DFT results

| compound | space group | system | method | atomic volume [Å^3/atom] |
|---|---|---|---|---|
| Cd2TaN3 | Cmc2_1 | - | DFT-PBEsol | 15.2 |
| CaYSe2 | P4/mmm | - | DFT-HSE06 | 24.5 |
| AgBi | Pmma | - | DFT-r2SCAN | 24.8 |
| Fe3Ni3C2 | P312 | 2 + 2 superlattice | SevenNet-l3i5 (machine-learned potential) | 9.8 |
| Cr6SnGe | P-3m1 | 2 + 2 superlattice | PET-OMat-S (machine-learned potential) | 13.3 |
| CdTiAlGa | Pmm2 | 2 + 2 superlattice | MACE-MPA-0 (machine-learned potential) | 16.9 |
| Co3Cu | Imm2 | - | DFT-PBEsol | 10.6 |
| CdHgAs2P2 | C222 | 2 + 2 superlattice | DFT-PBEsol | 23.4 |